crystal; symmetry; case; method; remark; result; experiment
VHfTaC3; P3m1, no. 156; -; DFT-HSE06; -; electronic density of states near the Fermi level (within about 0.4 eV) 0.272 states/eV per atom; -
Ge11Si; C2, no. 5; point defect As_{Ge} (site 1 of 6), 1 in 44; vdW-DF3-opt1; doubtful: it includes the strain energy of another functional's geometry; substitution energy 0.2 eV; -
CaLa2Pt2(100); P4/mbm, no. 127; 11.9 Å film; DFT-r2SCAN; -; electron work function 2.8 eV; -
Chevrel phase PuMo6Se8; R-3, no. 148; -; DFT-PBEsol; -; "cell parameter a 9.272 Å; unit-cell parameter c 11.87 Å"; a = 9.48, c = 11.91 Å (rhombohedral, hexagonal axes)
W2CoPt(100); I4/mmm, no. 139; 9.4 Å film; DFT-HSE06; -; calculated energy band gap 0.0 eV; -
Pt2AgTe3; P-3m1, no. 164; neutral point defect Te_{i}, 36-atom cell; r2SCAN+SOC; doubtful: a label or description may not fit the structure that was computed; electronic density of states near the Fermi level (within about 0.4 eV) 0.266 states/eV per atom; -
Mn2Cr3AlSe8; R-3m; I substituting for Se (next to 3 Cr and 1 Mn), 1 in 16; DFT-r2SCAN; -; "cell parameter a 7.629 Å; unit-cell parameter c 18.51 Å; average distance from the impurity site to the 4 nearest atoms 2.817 Å; ΔV_atom/V_atom 2.451 %"; -
Ni2AgIn(10-10); P-3m1, no. 164; 10.2 Å film; DFT-r2SCAN; -; "mean distance to the closest neighbouring atom 2.491 Å; z_max − z_min of the slab's atomic positions 8.886 Å; closest atom–atom distance 2.384 Å"; -
Nb4CuGaC2(11-20); P-6m2, no. 187; 4.7 Å film; DFT-HSE06; -; calculated energy band gap 0.0 eV; -
La2PdAs2; P63/mmc; neutral La interstitial, 30-atom cell, from the pure elements; MACE-MPA-0 (machine-learned potential); -; E_f 1.9 eV; -
Ti5Nb2C6N; P1, no. 1; neutral point defect N_{C} (site 4 of 6), 28-atom cell, from the pure elements; DFT-r2SCAN; -; E_f -1.6 eV; -
Nb2MoRu4Ag; P4/mmm, no. 123; point defect Cu_{Ag}, 1 in 4; DFT-PBEsol; -; electronic density of states near the Fermi level (within about 0.4 eV) 0.747 states/eV per atom; -
Pt2Cu(001); Cmcm, no. 63; 3.9 Å film; DFT-r2SCAN; -; electron work function 5.5 eV; -
Ta4Ru2NiPdSn4; I-4, no. 82; -; MACE-MPA-0 (machine-learned potential); -; "transverse wave speed cT in a polycrystalline solid 2.159 km/s; Debye characteristic temperature from elastic data 269.9 K"; -
ScF3; R-3c, no. 167; neutral point defect H_{i}, 32-atom cell; DFT-PBEsol; -; M_tot per cell 1 Bohr magnetons; -
CdO; Fm-3m, no. 225; -; AM05+U; -; electronic density of states near the Fermi level (within about 0.4 eV) 0.271 states/eV per atom; -